Calculated properties

r2SCAN+rVV10 gives monoclinic HfO2 (P21/c) (stress-free) a density of 10.206 g/cm³ and an effective polar phonon frequency of 346 cm-1. rev-vdW-DF2 predicts that solid Ga(CH2tBu)2(acac) (CH2tBu has SMILES CC(C)(C)[CH2-]) (molecular crystal, space group P-1, 2 formula units per primitive cell, hypothetical packing copied from the In analogue) has a density of 1.250 g/cm³. r2SCAN+rVV10 gives tetragonal P42/nmc Hf0.5Zr0.5O2 with Sr substituting 3.12% of the cation sites and charge-compensating vacancies on 1.56% of the O sites (clamped to the polar phase's (111) plane at -2% biaxial strain, in its own lowest orientation, one quasi-random Zr16Hf15SrO63 cell) (remark: the tetragonal cell is distorted, and is tetragonal only on average) a density of 8.148 g/cm³ and an effective polar phonon frequency of 269 cm-1. rev-vdW-DF2 predicts that solid Ti2(C4H11N)4(NtBu)2Cl4 (C4H11N has SMILES CC(C)(C)N) (molecular crystal, space group P21/c, 2 formula units per primitive cell) has a density of 1.268 g/cm³ and a lattice constant along the unique axis of 10.306 Å.